First-principles data

According to ωB97M-V/SMD//B3LYP-D4 with no outer waters, aqueous [Fe(C6H5O)(H2O)5]²⁺ (octahedral, sextet, ligand bound by 1 phenolic O; ligand, in any protonation state: phenolate) (remark: a ligand is largely a radical, so the oxidation state is only formal) has an IAO-derived charge on the iron atom of 1.73 e, an intrinsic atomic orbital charge on the phenolate ligand of -0.28 e, an IAO charge per coordinated H2O (avg.) of 0.11 e, a max q_IAO(H) of 0.442 e and an atomic spin population of iron of 4.11.
According to ωB97M-V/SMD//B3LYP-D4 with no outer waters, aqueous [Fe(CN)4(H2O)2]⁻ (octahedral, doublet, ligand bound by 4 C; ligand, in any protonation state: cyanide) has an IAO-derived charge on the iron atom of 1.09 e, an IAO ligand charge q(CN), mean per ligand of -0.61 e, an IAO charge per coordinated H2O (avg.) of 0.18 e, a max q_IAO(H) of 0.444 e and an atomic spin population of iron of 1.09.
According to ωB97M-V/SMD//B3LYP-D4 with no outer waters, aqueous [Fe(H3SiO4)(H2O)5]⁺ (octahedral, quintet, ligand bound by 1 O, protonated at O ×3; ligand, in any protonation state: silicate) has an IAO-derived charge on the iron atom of 1.42 e, an IAO charge on the H3SiO4 ligand of -0.72 e, an IAO charge per coordinated H2O (avg.) of 0.06 e, a max q_IAO(H) of 0.432 e and an atomic spin population of iron of 3.78.